First-principles data

r2SCAN predicts that Sn at the Bi position (Sn(Bi)) (7-fold site) in MnBi2Se4 [No. 2] (1 in 8) (remark: not the ground state) has a substitution energy of 0.23 eV.

optB88-vdW gives substitutional Pt (Pt(Pd)) in face-centered cubic Pd (1 in 27) (remark: doubtful: it includes the strain energy of another functional's geometry) a substitution energy of -0.09 eV.

PET-OMat-S+D3(BJ) (machine-learned potential) gives Pb at the Al position (Pb(Al)) in GaAl3N4 [No. 215] (1 in 12) a substitution energy of 5.84 eV.

r2SCAN gives Bi at the Sn position (Bi(Sn)) in SnSi3CGe3 [No. 25] (1 in 4) a substitution energy of 0.75 eV.

MACE-MPA-0 (machine-learned potential) predicts that Ga at the Mg position (Ga(Mg)) (site 2 of 3) in Mg3Al2O6 [No. 160] (1 in 12) has a substitution energy of 2.71 eV.

MACE-MPA-0 (machine-learned potential) predicts that P at the C position (P(C)) (site 1 of 6) in TaSiC2 [No. 156] (1 in 24) has a substitution energy of 0.72 eV.

PBEsol predicts that Ga at the Si position (Ga(Si)) in SrAl2Si2 [No. 164] (1 in 12) has a substitution energy of 0.47 eV.

PBEsol predicts that Hf substituting for Y (20-fold site) in YCo4B [P6/mmm] (1 in 6) has a substitution energy of -0.18 eV.

r2SCAN gives Br substituting for Te (site 2 of 3) in Bi2Sb2Se3Te3 [R3m] (1 in 12) (remark: doubtful: it includes the strain energy of another functional's geometry) a substitution energy of 0.06 eV.

PET-MAD-S 1.6 (machine-learned potential) gives F at the C position (F(C)) in Si7C [No. 215] (1 in 4) a substitution energy of -2.15 eV.

r²SCAN+rVV10 gives substitutional Si (Si(Se)) in Se [No. 152] (1 in 27) (remark: doubtful: it includes the strain energy of another functional's geometry) a substitution energy of 0.73 eV.

PBEsol predicts that Si at the Ge position (Si(Ge)) (site 6 of 6) in Ge3C [No. 156] (1 in 24) has a substitution energy of -0.13 eV.

PBEsol+D3(BJ) gives P at the Se position (P(Se)) in InGa3SeS3 [No. 156] (1 in 4) (remark: doubtful: it includes the strain energy of another functional's geometry) a substitution energy of 1.61 eV.

LDA predicts that I at the Se position (I(Se)) (site 2 of 3) in Mg2Hg2TeSe3 [No. 160] (1 in 12) (remark: doubtful: it includes the strain energy of another functional's geometry) has a substitution energy of 0.15 eV.

SevenNet-l3i5 (machine-learned potential) gives Sb substituting for Ta in TaMoS2Te2 [P-6m2] (1 in 4) (remark: doubtful: it includes the strain energy of another functional's geometry) a substitution energy of 1.22 eV.

PW91 gives Si at the As position (Si(As)) in Na3AsS4 [No. 217] (1 in 4) (remark: doubtful: it includes the strain energy of another functional's geometry) a substitution energy of -0.99 eV.